DFT results

With r2SCAN+rVV10, we obtain for an m-ZrO2 (001) slab in vacuum (P21/c, 6 cation layers) (2×1 cell, bare, doped with 2 N for O and 1 O vacancy per 54 Å² cell, dopants in the middle layers) (remark: not checked against measurements; the doped film is only metastable) an average bond vector change in regions remote from the dopants of 0.06 Å.